Simulation summary

| Compound | Symmetry | Case | Theory | Result |
|---|---|---|---|---|
| Zr3Pb | Pm-3m | - | r²SCAN+rVV10 | formation energy -0.2 eV/atom |
| Sc$_{3}$NbN$_{4}$ | No. 221 | - | r²SCAN | bulk modulus 244 GPa |
| Se$_{8}$S | No. 1 | temperature: 600, bands: hse06, carriers: holes, doping: 19 | strained cells' levels (r²SCAN, without spin-orbit coupling) | holes' deformation potential 1.6 eV |
| antimony oxychloride | No. 148 | - | optB88-vdW | calculated least direct gap 3.16 eV |
| PbSn$_{2}$O$_{5}$ | No. 55 | wavelength: 355, thickness: 2000, diameter: 80, bias: 5, gap: HSE06, bands: semilocal | AMSET (on r²SCAN's bands) | mobility of electrons in the photodiode 22.2 cm²/(V s); mobility of holes in the photodiode 7.9 cm²/(V s) |
| CdGa$_{4}$ON$_{4}$ | No. 156 | - | r²SCAN | formation energy -0.7 eV/atom |
| tetraarsenic trisulfide | No. 11 | carriers: holes | PBEsol, with HSE06's band energies | hole mobility from full matrix elements, along the best axis 16 cm²/(V s); weighted hole mobility, the mobility times the density-of-states mass to the power 3/2 55 cm²/(V s); momentum relaxation time of holes 10 fs; size of the Seebeck coefficient with 10¹⁸ holes per cm³, by that model 550 μV/K; acoustic phonons' share of the holes' resistance, to the nearest 5% 15 %; holes' density-of-states mass on HSE06's bands 2.93 mₑ |
| bismuth tetratitanate | No. 15 | - | r²SCAN+U | shear modulus 68 GPa; Young's modulus 173 GPa |